Calculated properties

At the DFT-PBEsol level, trigonal TiVMn4 (P-3m1, trigonal) shows a formation energy of -0.24 eV per atom.

At the PET-OMAD-S (machine-learned potential) level, monoclinic PbScAuSe3 (P2_1/m, monoclinic) (remark: doubtful: it relaxed to a cell whose proportions differ from the given one's by over 8%; without LO-TO splitting) shows a highest zone-center phonon of 245 cm⁻¹.

At the TASK level, zinc-blende SiGe (uniaxially strained by -2.4% along [001]) shows a calculated smallest direct gap of 2.562 eV.

At the rMS-RPBEl level, cubic Ba2CaMnO6 (Fm-3m, cubic) shows a magnetic moment of 0.10 μB per atom.